First-principles data

## amorphous HfO2 on amorphous Al2O3, Al atom (bonded to 4 O at 1.74 to 1.75 Å; 5.6 Å into the amorphous Al2O3 from the interface) in a stack
HSE06 results
remark: one small model of the interface
Al IAO charge (ground state): 1.37 e

## a-Al2O3 on a-InGaZn4O7, Al atom (bonded to 4 O at 1.77 to 1.89 Å; 1.3 Å from the defect's centre; 2.1 Å into the amorphous Al2O3 from the interface) at an O vacancy with added 2 H (charge +2; 1.4 Å into the amorphous Al2O3 from the interface) in a stack
HSE06 results
remark: one small model of the interface; includes a wider rearrangement of the stack
Al IAO charge (ground state): 1.31 e

## Al2SiO5 on GaN(0001), Al atom (bonded to 4 O at 1.68 to 1.81 Å; 4.1 Å into the amorphous Al2SiO5 from the interface at the N face (000-1) of GaN) in a stack
HSE06 results
remark: one small model of the interface
Al IAO charge (ground state): 1.39 e

## Al2O3 on InAs(001) with In termination, Al atom (bonded to 6 O at 1.82 to 2.11 Å; 3.4 Å into the amorphous Al2O3 from the interface) in a stack
HSE06 results
remark: one small model of the interface
Al IAO charge (ground state): 1.29 e

## Al0.25Ga0.75N(0001)–Al2O3 interface structure, Al atom (bonded to 5 O at 1.83 to 1.91 Å; 4.2 Å into the amorphous Al2O3 from the interface at the Ga face (0001) of Al0.25Ga0.75N) in a stack
HSE06 results
remark: one small model of the interface; the glass has partly ordered
Al IAO charge (ground state): 1.31 e

## a-Al2O3 on a-In3GaZn2O8, Al atom (bonded to 5 O at 1.82 to 2.06 Å; 2.3 Å from the defect's centre; 5.5 Å into the amorphous Al2O3 from the interface) at an O vacancy (charge +2; 4.2 Å into the amorphous Al2O3 from the interface) in a stack
HSE06 results
remark: one small model of the interface; includes a wider rearrangement of the stack
Al IAO charge (ground state): 1.34 e